Computed values

Formula & Symmetry & Case & Theory & Remark & Uniaxial-strain ideal strength σ_ideal at the first Cauchy stress maximum [GPa] & Critical engineering strain ε_c at peak tensile stress [%] \\
\hline
cubic NbN (niobium nitride) & Fm-3m, #225 & under uniaxial strain perpendicular to (110), in-plane lattice parameters fixed & PBEsol & not checked against measurements; in r2SCAN the structure is unstable, or nearly so, even before it's strained; earlier instabilities weren't tested & 51.4 & 33 \\
cubic NiAl (nickel monoaluminide) & Pm-3m, #221 & under uniaxial strain perpendicular to (110), in-plane lattice parameters fixed & PBEsol & not checked against measurements; in r2SCAN an instability sets in before the peak & 28.9 & 21 \\
AlAs & F-43m & in uniaxial strain normal to (111), lateral lattice held & RPBE & not checked against measurements & 11.8 & 15 \\